We ran r2SCAN+D4 on Al2SeS in R3m and found that its computed band gap is 1.6 eV. When In1 N2 Sc1 in #59 is calculated with GW (G0W0@PBE), the computed band gap is 2.6 eV.